Simulation summary

Mg30ZnCrO32 (P4/mmm) / r2SCAN+U / site moments (Cr): 3.15 μB